Computed values

Within scalar-relativistic MP2, the Ag–Hg pair (neutral atoms, isolated) (lowest electronic state found, relative to the separated-atom limit) (remark: not checked against measurements) is found to have a pair interaction energy at an interatomic distance of 0.9 Å of 488.8 eV, a pair interaction energy at an interatomic distance of 1.1 Å of 203.2 eV, a pair interaction energy at an interatomic distance of 1.2 Å of 133.5 eV, a pair interaction energy at an interatomic distance of 1.3 Å of 88.36 eV, a pair interaction energy at an interatomic distance of 1.4 Å of 58.31 eV and a pair interaction energy at an interatomic distance of 1.5 Å of 37.85 eV.
CH$_{3}$CH$_{2}$CH$_{2}$CH on the (211) surface of iridium was studied in rev-vdW-DF2 (remark: this method missed its lab check), where its ΔE$_{form}$ (ref. CH$_{4}$(g) and H$_{2}$(g)) equals 1.61 eV.
Within HSE06 on r²SCAN geometries, an O atom (neighbours Ga at 1.89 Å (which has 5 O), Zn at 2.11 Å (5 O), In at 2.14 Å (5 O), In at 2.29 Å (5 O); 2.58 Å from the defect) at an O vacancy holding one H (charge +1; as H on metal; the missing O was bonded to 3 In and 1 Zn; nearest metals Zn at 1.8 Å, In at 2.2 Å, In at 2.3 Å, In at 2.5 Å and Zn at 3.0 Å) in am-InGaZnO$_{4}$ (remark: such values missed their lab check; a learned potential made the glass) is found to have a ¹⁷O quadrupole coupling constant (C_Q) of 4.07 MHz and a quadrupole asymmetry parameter η of 0.42.
Within r²SCAN ΔSCF on r²SCAN+rVV10 geometries, a Hf atom (in C4H14HfN3; bonded to 3 N, and to 2 N of the surface) of the adsorbed product of the step N-Hf(NMe2)3* + NH3 → N-Hf(NH2)(NMe2)2* + HNMe2 (earlier: Hf(NMe2)4 binds at N-H and loses NMe2 as HNMe2) on β-Si$_{3}$N$_{4}$ (0001) with surface densities of 6.0 nm⁻² for NH$_{2}$ and 6.0 nm⁻² for NH (adsorbed at an areal density of 0.67/nm²) (remark: its lab check passed, but had no case like this; its calibration, in a metal, may not carry over; the product may have lower forms; less sure for a transition metal in a compound) is found to have a Hf 4f7/2 core-level binding energy (CLBE, from the surface's pre-adsorption vacuum level, aligned to one measured peak) of 19.08 eV.
the gas-phase ligand exchange SiH3N(CH3)2 + Al(CH3)3 → SiH3CH3 + Al(N(CH3)2)(CH3)2 was studied in ωB97X-D3(BJ), where its entropy of activation at 298 K with respect to the free reactants (singlet channel, 1 bar standard state) equals -214.3 J/(mol K) and its zero-point vibrational energy contribution to the enthalpy of activation from separated reactants along the singlet path equals 13.9 kJ mol⁻¹.
a single W adatom on Cu(111) under 1.5% of biaxial compression was studied in RPBE (remark: the same calculation in r2SCAN+rVV10 missed its lab check on metal adatoms), where its adatom adsorption energy E$_{ads}$ (gas-phase atom as zero, negative if bound) equals -2.556 eV.
Within r²SCAN+rVV10//rev-vdW-DF2, TaCl$_{5}$* + Al* → TaCl$_{4}$* + AlCl* on Al-terminated Al$_{3}$Ta(110) (remark: the same calculation in rev-vdW-DF2 missed its lab check; a lower path, on which other bonds change too, may exist) is found to have an activation barrier from reactants adsorbed at infinite separation of 1.14 eV.
the reaction tmeda* → CH3N(CH3)CH2CHN(CH3)CH3* + H* on Al/Co-terminated CoAl(110) (tmeda: tetramethylethylenediamine) was studied in optB88-vdW//rev-vdW-DF2 (remark: the same calculation in rev-vdW-DF2 missed its lab check; the barrier may be too low, as DFT didn't follow the whole path), where its intrinsic activation energy of the surface step, from the adsorbed reactant equals 0.73 eV and its energy of the activated complex relative to the reactant in the gas phase equals -0.75 eV.
Within HSE06-D3(BJ)//r²SCAN+rVV10, the reaction BH3(g) → BH2* + H* (dissociative adsorption) at two neighbouring atoms of a step's edge (bare C and bare C) on otherwise H-covered 4H-SiC(0001) with bilayer steps (2.62 nm² cell) (remark: not checked against measurements) is found to have a ΔE$_{ads}$ before reaction (negative if bound) of -0.93 eV and a reaction energy from separated reactants to product of -4.66 eV.
Within r2SCAN, wurtzite GaN with 16.7% B on the cation sublattice (0 GPa, Ga$_{40}$B$_{8}$N$_{48}$ quasirandom supercell, single configuration, one polar domain) (remark: the same calculation in r2SCAN+rVV10 missed its lab check; functionals disagree widely) is found to have a piezoelectric coefficient d$_{33}$ of 0.4 pm/V and a film piezoelectric modulus d33,f under substrate clamping, along c of 0.07 pm/V.
a superlattice of alternating (001) layers of rock-salt SrO and BaO (cation planes per layer: 2 and 1 alternating, stress: 0, space group: I4/mmm, axes: pseudocubic, a ≤ b) was studied in LDA (remark: not checked against measurements), where its lattice constant a equals 5.213 Å, its lattice constant b equals 5.213 Å, its unit-cell dimension c equals 5.200 Å and its V/Z equals 35.32 Å3.
gaseous TiI⁻ (triplet, anion of: titanium monoiodide) was studied in PBE0-D3(BJ)//ωB97X-D3(BJ) (remark: the singlet is spin-contaminated, so the true gap is probably about twice this), where its singlet energy relative to the triplet (without ZPE) equals 0.50 eV.
Within r²SCAN ΔSCF on r²SCAN+rVV10 geometries, a Cl atom (bonded to Si, and to Mg of the surface; Cl-Si 2.27 Å, Cl-surface Mg 2.55 Å; one of 2 alike) of intact adsorbed Si2Cl6 on bare MgO(100) (coverage 0.71 per nm²) (remark: not checked against measurements; a bond of the surface opens) is found to have a Cl 2p3/2 XPS chemical shift referenced to the Cl atom bonded to Si in the free Si$_{2}$Cl$_{6}$ molecule of -3.12 eV, an initial-state contribution to the chlorine 2p3/2 chemical shift from chlorine bonded to silicon in Si$_{2}$Cl$_{6}$ vapour of -1.95 eV and a core-hole screening part of the Cl 2p3/2 CLS relative to Cl bonded to Si in an isolated Si$_{2}$Cl$_{6}$ molecule of -1.17 eV.
Within RPBE on rescaled r²SCAN geometries, a free-standing 1.16 nm thick (100) film of tantalum metal in Im$\bar{3}$m (7 atomic layers thick, [011] transport direction, T = 300 K) (remark: not checked against measurements) is found to have a ballistic conductance divided by width (G$_{b}$/W) of 14.8 G₀/nm, a ballistic conductance normalised to cross-sectional area of 0.984 ×10¹⁵ S/m², a ballistic conductance per area normalized to the bulk value of 0.584 and a fraction of bulk conductivity at the same constant scattering time of 0.466.
gaseous Co(NO) (name: nitrosylcobalt) was studied in ωB97X-D3(BJ) (remark: a ground state's spin is unsure; lacks the spin-orbit correction), where its Co–N distance equals 1.748 Å.
The reaction [C2H3O2]* + AlMe3 → Me* + [C2H3O2]AlMe2 (AlMe3 = trimethylaluminium) at a full inhibitor layer of acetic acid (bound by AcOH + OH* → C2H3O2* + H2O; 3.4 per nm²), less one molecule per cell, on amorphous SiO$_{2}$ film surface with an areal OH density of 4.1/nm² (1.45 nm² supercell, gas pressure 10 Pa) was studied in transition-state theory on r²SCAN+rVV10 (remark: not checked against measurements; from a constrained structure, not a true saddle; one patch of a glass that a learned potential made; the slab has a lower form; with estimated vibrations), where its log10 of the forward prefactor in s⁻¹ at 250 °C, with the adsorbed state as the initial state equals 13.1 and its log10 of the rate constant from the adsorbed state in s⁻¹ at 250 °C equals 1.9.
Within r2SCAN, a Zn atom (bonded to 4 O; 3.03 Å from the defect) at an O vacancy holding one H (charge -1; as H on metal; the missing O was bonded to 3 In and 1 Ga; nearest metals In at 2.2 Å, In at 2.2 Å, Ga at 2.6 Å, In at 2.9 Å and In at 3.0 Å) in amorphous In-Ga-Zn-O (In:Ga:Zn = 4:1:1) (remark: such values missed their lab check; a learned potential made the glass; metals trap two of the electrons, and in HSE06 such forms are almost never as stable as charge +1; includes a lasting rearrangement of the glass) is found to have a ⁶⁷Zn C_Q of 20.3 MHz and a quadrupole asymmetry parameter η of 0.30.
[Cu(H$_{2}$NSO$_{3}$)(H$_{2}$O)$_{5}$]+ in water (octahedral, doublet, ligand bound by 1 amide N; ligand, in any protonation state: sulfamate) was studied in B3LYP-D4/C-PCM with no outer waters, where its oxygen–hydrogen bond length for the most positive hydrogen equals 0.973 Å, its ZPE equals 435.1 kJ mol⁻¹ and its CN(Cu) equals 6.
The reaction PH3(g) + H* → PH2* + H2(g) (exchange with a surface group; the two bonds swap partners) at a surface Si atom on Si(001)-(2×1):H at an in-plane strain of −1.5% (2.29 nm² slab cell) was studied in HSE06-D3(BJ)//r²SCAN+rVV10 (remark: not checked against measurements), where its activation energy from the adsorbed state equals 2.15 eV, its energy of the transition state above the separated reactants equals 1.86 eV, its reverse barrier from the adsorbed products equals 2.27 eV and its effective energy barrier including the desorption step (largest climb from any state to any later state) equals 2.15 eV.
the intermediate in the aqueous cleavage of the Si-O bond of Si(OH)3-OSi(OH)F2 (a cluster model of SiO2) by HF (3 further explicit waters, etchant at 1 mol/L, associative path; at this point: adduct) was studied in ωB97M-V/SMD//B3LYP-D4, where its Wiberg bond order between the central Si and the leaving O equals 0.53, its net atomic charge of the silicon centre from intrinsic atomic orbitals equals 1.93 e, its q$_{IAO}$(leaving O) equals -1.04 e and its Wiberg bond index of the newly formed Si–F bond equals 0.48.
Within optB88-vdW//r²SCAN+rVV10, bis(ethylcyclopentadienyl)ruthenium adsorbed on Ru(0001) with 1 ML of H in fcc hollow sites (lateral cell area: 1.01 nm²) (remark: not checked against measurements) is found to have an E$_{ads}$ of the molecule (negative = bound) of -1.09 eV.
Within r²SCAN with HSE06 band edges, interstitial Al in cubic Sc2O3 in Ia-3 (in the growth that favours it most, with chemical potentials relative to the elements of -0.14 eV for Al) (remark: a lower state may be missing; not checked against measurements) is found to have a defect formation energy ΔH$_{D}$,q (q = +1, E$_{F}$ = E$_{V}$) of 0.53 eV, a defect formation energy ΔH$_{D}$,q (q = 0, E$_{F}$ = E$_{V}$) of 5.08 eV and a defect formation energy ΔH$_{D}$,q (q = -1, E$_{F}$ = E$_{V}$) of 10.95 eV.
The reaction O-H* + Hf(OtBu)4 → O-Hf(OtBu)3* + tBuOH (Hf(OtBu)4 = tetrakis(tert-butoxo)hafnium) at a full inhibitor layer of trimethoxy(propyl)silane (bound by Si(nPr)(OMe)3 + H* → SiC5H13O2* + CH4O; 2.5 per nm²) on amorphous HfO$_{2}$ film surface with an areal OH density of 6.7/nm² (1.19 nm² supercell, gas pressure 10 Pa) was studied in transition-state theory on r²SCAN+rVV10 (remark: not checked against measurements; crowded by its periodic images; from a constrained structure, not a true saddle; one patch of a glass that a learned potential made; the final products' energy is unknown; with estimated vibrations), where its log10(r$_{net}$ / s⁻¹) per site at 150 °C, competing reactions neglected equals -48.3, its log10(r$_{net}$ / s⁻¹) per site at 250 °C, competing reactions neglected equals -40.7 and its log10(r$_{net}$ / s⁻¹) per site at 350 °C, competing reactions neglected equals -35.5.
The reaction B-N + H2 → B-H + H-N of one molecule with one B-N bond in amorphous sp² network of BN (for the bond that gave the lowest TS in the search) was studied in r²SCAN+rVV10 (remark: barely checked against measurements; the glass is a bond-switching model; probably about 0.2 eV too low, to judge by coupled cluster on molecules; the H passes by way of another atom), where its ΔE‡ relative to the molecule's lowest minimum beside the bond equals 0.37 eV.
Within a collision-limit estimate on ωB97M(2)//PBE0-D3(BJ), the gas-phase reaction La(nPr)3 → La(nPr)2 + nPr (remark: not checked against measurements) is found to have a log10 of the upper limit to the high-pressure-limit rate constant (s⁻¹) at 200 °C of -9.1, a log10 of the upper limit to the high-pressure-limit rate constant (s⁻¹) at 300 °C of -3.8 and a log10 of the upper limit to the high-pressure-limit rate constant (s⁻¹) at 400 °C of -0.1.
Within CCSD(T)//PBE0-D3(BJ), the gas-phase reaction CH3N(CH3)CH2CH2NCH2 → HN(CH3)2 + CH2CHNCH2 (remark: the same calculation in ωB97M-V missed its lab check on main-group barriers) is found to have a one-step enthalpy of activation, 298 K of 230.2 kJ mol⁻¹.
zinc-blende SiC (3C, F-43m) containing 4.5×10²⁰ B atoms/cm³ in place of 0.926% of the Si atoms (periodic neutral impurities, r2SCAN lattice of the undoped host, spin-orbit coupling neglected) was studied in r2SCAN (remark: not checked against measurements), where its E$_{V}$ − E$_{F}$ (undoped host with the same number of holes in jellium) equals 0.066 eV.
the gas-phase dissociative electron attachment e⁻ + Hf(NMe2)(OH) → Hf(OH) + NMe2⁻ was studied in B2GP-PLYP-D3(BJ)//ωB97X-D3(BJ) (remark: not checked against measurements), where its thermochemical threshold at 0 K equals 3.58 eV.
dissociation of adsorbed CH$_{3}$NCCH$_{2}$ into CH$_{2}$CNCH$_{2}$* and H* on Si-terminated CoSi$_{2}$(111) was studied in r²SCAN+rVV10//rev-vdW-DF2 (remark: not checked against measurements), where its reaction energy relative to isolated adsorbed species, without coadsorbate interactions equals 1.04 eV.
Within PBEsol + non-self-consistent spin-orbit coupling on rescaled r²SCAN geometries, a free-standing 0.86 nm thick (0001) film of osmium in P6$_{3}$/mmc (4 atomic layers thick, [1$\bar{1}$00] transport direction, T = 300 K) (remark: not checked against measurements) is found to have a width-normalised ballistic conductance for a chemical potential shift of -0.2 eV of 16.7 G₀/nm, a width-normalised ballistic conductance for a chemical potential shift of -0.1 eV of 16.2 G₀/nm, a width-normalised ballistic conductance for a chemical potential shift of +0.1 eV of 15.8 G₀/nm and a width-normalised ballistic conductance for a chemical potential shift of +0.2 eV of 15.7 G₀/nm.
Within r²SCAN+rVV10 on r²SCAN geometries, an extra Co atom in amorphous SiOCN with 11% H (Fermi level at mid-gap) (remark: not checked against measurements; the glass is a bond-switching model) is found to have a stable charge state q of 0.00 e.
Within PBE0-D3(BJ), the gas-phase reaction AlMe2(OSiMe3) → AlMe2 + OSiMe3 (remark: not checked against measurements) is found to have a reaction enthalpy for bond cleavage at 298 K of 542.0 kJ mol⁻¹ and a ΔS of reaction at T = 298 K and p = 1 bar of 167 J/(mol K).